formula; space group; system; method; remark; result
L12 Pt3Ag; Pm-3m; -; DFT (LDA); doubtful; density of states N(E) averaged over approximately E_F ± 0.2 eV 0.950 states/eV per atom
monoclinic NiAgCu₂; P2/m, #10; -; HSE12s; -; "density of states N(E) averaged over approximately E_F ± 0.2 eV 0.277 states/eV per atom; Fermi velocity averaged over the Fermi surface 9.321 10⁵ m/s"
La3Mg4Lu; P4/mmm; +2.25% biaxial strain in the (001) plane, other dimensions held; r²SCAN+D4; -; "density of states N(E) averaged over approximately E_F ± 0.2 eV 1.131 states/eV per atom; elastic strain energy 7.586 meV per atom; average in-plane stress (tensile positive) 1.648 GPa"
monoclinic Co₄PtNi₃; C2/m, #12; -2.25% equibiaxial strain in (100), other strain components zero; DFT-PBEsol; -; "density of states N(E) averaged over approximately E_F ± 0.2 eV 1.071 states/eV per atom; spin polarisation in the vicinity of the Fermi level -68.25 %; maximum site-projected spin moment 1.787 Bohr magnetons; average in-plane stress (tensile positive) -15.41 GPa"
AgCuPdSn; Pmmm; -; r²SCAN+rVV10; -; "density of states N(E) averaged over approximately E_F ± 0.2 eV 0.338 states/eV per atom; Fermi velocity averaged over the Fermi surface 9.526 10⁵ m/s"
rhombohedral HfTaCr₂C₄; R3̄m, #166; -; AM05; -; "density of states N(E) averaged over approximately E_F ± 0.2 eV 0.728 states/eV per atom; spin polarisation in the vicinity of the Fermi level 43.59 %; maximum site-projected spin moment 1.369 Bohr magnetons"
cubic TaCoNiAl; F4̄3m, #216; -; DFT-PBEsol; -; "density of states N(E) averaged over approximately E_F ± 0.2 eV 0.981 states/eV per atom; Fermi velocity averaged over the Fermi surface 2.226 10⁵ m/s"
trigonal TaWMo₂C₄; P3m1, #156; at 3 GPa; DFT (LDA); -; density of states N(E) averaged over approximately E_F ± 0.2 eV 0.345 states/eV per atom
tetragonal Zr₄GaSi; I422, #97; -; optPBE-vdW; -; density of states N(E) averaged over approximately E_F ± 0.2 eV 0.786 states/eV per atom
Pt3Cu4; R3m; on the lattice of Ni3Cu4; DFT-PBEsol; -; density of states N(E) averaged over approximately E_F ± 0.2 eV 0.357 states/eV per atom
tetragonal La₂GaO₂; I4/mmm, #139; -; DFT-PBEsol; -; density of states N(E) averaged over approximately E_F ± 0.2 eV 0.951 states/eV per atom
tetragonal Mg₄CuGa; I422, #97; -; SCAN; -; density of states N(E) averaged over approximately E_F ± 0.2 eV 0.343 states/eV per atom
trigonal La₂SbBr₂; P3̄m1, #164; -; SG4; -; density of states N(E) averaged over approximately E_F ± 0.2 eV 0.408 states/eV per atom
hexagonal WAl₂; P6₄22, #181; at 4 GPa; LAK; -; density of states N(E) averaged over approximately E_F ± 0.2 eV 0.681 states/eV per atom
rhombohedral Y₂Ti₂Rh₃; R3̄m, #166; fixed Y₂Hf₂Rh₃ cell; DFT-r2SCAN; -; density of states N(E) averaged over approximately E_F ± 0.2 eV 0.545 states/eV per atom
tetragonal MoFeIr₂; P4/mmm, #123; -; DFT-HSE06; -; "density of states N(E) averaged over approximately E_F ± 0.2 eV 0.403 states/eV per atom; Fermi velocity averaged over the Fermi surface 5.242 10⁵ m/s; VRH shear modulus G 229.4 GPa; Young's modulus E in the Hill approximation 564.5 GPa; elastic stiffness c11 574.5 GPa; elastic stiffness c12 230.5 GPa"